First-principles data

[DD-RSH-CAM] orthorhombic GeSe, O atom occupying a Se lattice site (O_{Se}) (remark: a charge may not be stable; a further charge may be stable): highest stable charge q = 0.00 e, lowest stable charge state = -2 e
[DFT-r2SCAN] BaF2 [Fm-3m, no. 225], mode I cleavage on (111), cubic fluorite phase, cleavage between two adjacent F planes spaced 1.79 Å apart (remark: on a k-mesh that may miss the band edges): calculated band gap at a rigid opening of 0.15 Å = 7.34 eV, calculated band gap at a rigid opening of 0.3 Å = 7.25 eV, calculated band gap at a rigid opening of 0.45 Å = 7.16 eV, calculated band gap at a rigid opening of 0.6 Å = 7.08 eV, calculated band gap at a rigid opening of 0.8 Å = 6.99 eV, calculated band gap at a rigid opening of 1.05 Å = 6.89 eV
[ωB97M-V//ωB97X-D3(BJ)] gas-phase oxidative addition RhCp(CO) + CH3CH2I → Rh(C2H5)CpI(CO): quantum tunnelling correction factor at 100 °C from the Eckart model for the highest transition state = 1, quantum tunnelling correction factor at 200 °C from the Eckart model for the highest transition state = 1, quantum tunnelling correction factor at 300 °C from the Eckart model for the highest transition state = 1, quantum tunnelling correction factor at 400 °C from the Eckart model for the highest transition state = 1
[scalar-relativistic r2SCAN] free pair of neutral chlorine and germanium atoms, lowest electronic state found, relative to the separated-atom limit (remark: not checked against measurements): interatomic potential at 1.1 Å = 56.78 eV, interatomic potential at 1.2 Å = 35.98 eV, interatomic potential at 1.3 Å = 21.77 eV, interatomic potential at 1.4 Å = 12.22 eV, interatomic potential at 1.5 Å = 5.900 eV, interatomic potential at 1.6 Å = 1.793 eV
[r2SCAN+rVV10] InEt3 adsorbed on α-cristobalite SiO2(101) with 4.9 single silanols per nm², not dissociated, surface concentration 0.61E14 cm-2: distortion energy of the surface on adsorption = 0.15 eV, deformation energy of the adsorbate = 0.07 eV, interaction energy between the deformed adsorbate and the deformed surface = -1.26 eV, nonlocal dispersion component of E_ads = -0.45 eV
[harmonic transition-state theory on r2SCAN+rVV10//rev-vdW-DF2] reaction CH2(a) → CH(a) + H(a) on δ-Ni2Si(100), Ni termination, b < a < c axis convention (remark: the same calculation in rev-vdW-DF2 missed its lab check on barriers): decadic logarithm of the forward rate coefficient in s⁻¹ at 200 °C = 4.8, decadic logarithm of the forward rate coefficient in s⁻¹ at 300 °C = 6.3, decadic logarithm of the forward rate coefficient in s⁻¹ at 400 °C = 7.3, log10 of the site-normalized backward rate constant in s⁻¹ at unit coverages, 300 °C = 7.8
[DFT (LDA)] monoclinic (P21/c) ZrO2 with Al on 6.25% of the cation sites and compensating vacancies on 1.56% of the O sites, clamped to the polar phase's (001) plane at 0% biaxial strain, in its own lowest orientation, one quasi-random Zr30Al2O63 cell (remark: not checked against measurements): one third of the trace of the static dielectric tensor at fixed strain = 19.0, static κ normal to the film at fixed strain, long axis out-of-plane, 2-fold axis in-plane = 16.1, orientationally averaged ε∞ = 5.19, smallest principal value of εr^S (static) = 15.8, second-largest principal static permittivity at constant strain = 20.1, ε_max^S (static, largest principal value) = 21.1
[harmonic transition-state theory on optB88-vdW//rev-vdW-DF2] dissociation of adsorbed TiNCl₃ into adsorbed TiCl₃ and adsorbed N on the N/Ti-terminated (100) surface of TiN (remark: the same calculation in rev-vdW-DF2 missed its lab check on barriers): decadic logarithm of the forward rate coefficient in s⁻¹ at 200 °C = -14.4, decadic logarithm of the forward rate coefficient in s⁻¹ at 300 °C = -9.6, decadic logarithm of the forward rate coefficient in s⁻¹ at 400 °C = -6.2, log10 of the site-normalized backward rate constant in s⁻¹ at unit coverages, 300 °C = 12.0
[PBEsol on r2SCAN+rVV10 geometries] r-TiO2 (rutile phase), P42/mnm phase, (001) film epitaxially constrained to the RhO2 lattice, ideal rutile frame with a ≤ b (remark: not checked against measurements): mean Born dynamical charge of titanium in the a direction = 6.55 e, mean Born charge of titanium in the b direction = 6.55 e, mean Born effective charge Z*cc of Ti = 7.51 e, mean Born dynamical charge of oxygen in the a direction = -3.27 e, mean Born charge of oxygen in the b direction = -3.27 e, mean Born effective charge Z*cc of O = -3.75 e
[HSE06 on r2SCAN geometries] Ga2O3 with an amorphous structure, O atom (neighbours Ga at 1.86 Å (which has 4 O), Ga at 1.89 Å (3 O), Ga at 1.90 Å (5 O); 2.91 Å from the defect) at an O vacancy holding one H (charge 0; as H on metal; the missing O was bonded to 3 Ga; nearest metals Ga at 1.7 Å, Ga at 1.8 Å, Ga at 1.9 Å, Ga at 3.3 Å and Ga at 3.3 Å) (remark: a learned potential made the glass; this form is never the stable one in HSE06): s-orbital spin population in the atom's PAW sphere = 0.006 electrons, p contribution to the atom's net spin in its projector augmented-wave (PAW) sphere = 0.041 electrons
[detailed balance with unit sticking on rev-vdW-DF2] SiO adsorbed on the Al/Ni-terminated NiAl(110) surface (remark: this method missed its lab check on binding energies): base-10 logarithm of the desorption rate constant in s⁻¹ at 200 °C = -6.9, base-10 logarithm of the desorption rate constant in s⁻¹ at 300 °C = -2.9, base-10 logarithm of the desorption rate constant in s⁻¹ at 400 °C = -0.1
[PBE0-D3(BJ)//ωB97X-D3(BJ)] the gas-phase dissociation CFI → CF + I (remark: not checked against measurements): bond dissociation energy at 0 K = 2.03 eV